We ran r2SCAN shifted to the HSE06 gap on BaZrV2O8 (C2/m, no. 12) and found that its index of refraction along a at a wavelength of 589 nm is 1.96, its refractive index for 589 nm light polarised parallel to the b-axis is 1.97 and its index of refraction at 589 nm for light polarized perpendicular to the ab-plane is 2.02.
When BaSr7Cu2Co6O24 (Amm2, no. 38) is calculated with r2SCAN+U, the electron occupation of the 5p subshell per barium atom is 5.9, the occupied Ba 5p band centre relative to EF is -9.95 eV, the electron occupation of the 3d subshell per copper atom is 9.0, the occupied Cu 3d band centre relative to EF is -3.16 eV, the electron occupation of the 3d subshell per cobalt atom is 6.8 and the occupied Co 3d band centre relative to EF is -4.90 eV.
We ran r2SCAN on wurtz-kesterite Li2CoSnS4 and found that its average cobalt spin moment with its induced spin polarisation included is 3 μB.
When La6Ge2SiSe3 (C2/m, no. 12) is calculated with r2SCAN+rVV10, the solar absorptance of an opaque sample is 64 %, the light transmittance τv of a 10 nm layer is 49 %, the width of the hyperbolic region is 0.00 eV and the mean interband ε″ (800–2500 nm) is 14.
We ran r2SCAN on TlCaIO6 (P-31c, no. 163) and found that its average volume per atom is 14.0 Å³/atom.
When NiRh4ZnAl2 (P4/mmm, no. 123) is calculated with r2SCAN, the real part of the relative permittivity at 633 nm is -2.2 and the imaginary part of the relative permittivity at 633 nm is 26.
When Sr5LaMg6 (Immm) is calculated with r2SCAN, the average Bader volume per Sr atom is 25.4 Å^3, the average Bader volume per La atom is 36.7 Å^3 and the average Bader volume per Mg atom is 44.6 Å^3.
When TiVGeN (P-3m1) is calculated with r2SCAN, the electronic density of states at the Fermi level N(EF) is 0.60 per eV per atom.
When Y4SeS3 (P6_3/mmc, no. 194) is calculated with r2SCAN, the real part of the relative permittivity at 633 nm is -11 and the imaginary part of the relative permittivity at 633 nm is 5.7.
When La3SbO7 (Cmcm, no. 63) is calculated with r2SCAN, the average Bader charge of La is 2.16 e, the average Bader charge of Sb is 3.03 e and the average Bader charge of O is -1.36 e.
We ran r2SCAN on Mg6AuBi2 (P-62m) and found that its N(EF) with SOC is 0.16 per eV per atom.
When BiSc5Te4 (Immm, no. 71) is calculated with r2SCAN+rVV10, the average volume per atom is 25.5 Å³/atom.